SrPbNb2O6 (P4/mmm), uniaxial ε_[001] = +2%, ε⊥ = 0; PBE; calculated band gap 0.0 eV
Sn3Ge2SiN8 (Pm); SevenNet-l3i5 (machine-learned potential); shear modulus (Hill average) 46.19 GPa; Young's modulus (Hill average) 118.8 GPa
B2 RuAl; PBE; density of states within about 0.2 eV of the Fermi level 0.823 states/eV per atom; mean Fermi velocity 5.386 10⁵ m/s
MnGe3SSe3 (R3m); PBE; calculated band gap 0.2 eV